Calculated properties

At the LDA on r²SCAN+rVV10 geometries level, Ce-for-Hf substitution at the (100)-plane 180° ferroelectric domain wall in o-phase (Pca2_1) HfO2 (reversed tetragonal distortion with in-register polar layers, q = 0, site (0, 0, 0) of the nonpolar parent cell, 51 Å² of wall per defect, wall motion via oxygen crossing the cation plane) (remark: not checked against measurements) shows a barrier for the wall to step through the defect (easier direction) of 0.013 eV, a barrier for the wall to step through the defect (harder direction) of 0.236 eV, a highest overall climb for the wall to pass the defect (easier direction) of 0.387 eV, a highest overall climb for the wall to pass the defect (harder direction) of 0.423 eV and a barrier for the same area of wall without the defect of 0.124 eV. According to PBEsol on r²SCAN+rVV10 geometries, tetragonal BaTiO3 with Zr replacing Ti at the 180° domain wall on (100) (epitaxially strained to SrTiO3 (a and b fixed), charge state q = 0, defect at fractional coordinates (0.5, 0.5, 0.5) of the non-polar parent cell, one defect per 65 Å² of wall, planar wall motion) (remark: not checked against measurements) has a barrier for the wall to step through the defect (easier direction) of 0.203 eV. At the LDA on r²SCAN+rVV10 geometries level, a vacancy on the O sublattice at the 180° ferroelectric domain wall on (100) in polar orthorhombic (Pca2₁) ZrO2 (tetragonal pattern reversed, polar layers in register, charge 0, defect at (0.25, 0.25, 0.25) in the non-polar parent cell, 4-fold O site, one defect per 51 Å² of wall, wall moving with O crossing the cation plane) (remark: not checked against measurements) shows a barrier for the wall to step through the defect (easier direction) of 0.074 eV, a barrier for the wall to step through the defect (harder direction) of 0.197 eV, a highest overall climb for the wall to pass the defect (easier direction) of 0.222 eV, a highest overall climb for the wall to pass the defect (harder direction) of 0.225 eV and a barrier for the same area of wall without the defect of 0.103 eV. According to HSE06 on r²SCAN+rVV10 geometries, a vacancy on the O sublattice at the 180° ferroelectric domain wall on (010) in polar orthorhombic (Pca2₁) HfO2 (with the tetragonal pattern kept and the polar layers in register, at -1% biaxial strain across the polar axis, charge 0, defect at (0.25, 0.25, 0.25) of the non-polar parent's cell, 4-fold O site, one defect per 53 Å² of wall, wall moving with oxygen staying in its cation tetrahedron) (remark: not checked against measurements) has a barrier for the wall to step through the defect (easier direction) of 0.152 eV, a barrier for the wall to step through the defect (harder direction) of 0.254 eV, a highest overall climb for the wall to pass the defect (easier direction) of 0.269 eV, a highest overall climb for the wall to pass the defect (harder direction) of 0.270 eV and a barrier for the same area of wall without the defect of 0.193 eV. At the r²SCAN+rVV10 level, Y-for-Hf substitution at the (010)-plane 180° ferroelectric domain wall in o-phase (Pca2_1) HfO2 (same tetragonal pattern either side, aligned polar layers, biaxial strain of +1% across the polar axis, charge state -1, defect position (0, 0, 0) relative to the non-polar parent cell, one defect per 53 Å² of wall, wall stepping with oxygen held in its cation tetrahedron) (remark: not checked against measurements; uncorrected for its images' field, which can attract the wall) shows a barrier for the wall to step through the defect (easier direction) of 0.145 eV, a barrier for the wall to step through the defect (harder direction) of 0.205 eV, a highest overall climb for the wall to pass the defect (easier direction) of 0.420 eV and a highest overall climb for the wall to pass the defect (harder direction) of 0.437 eV.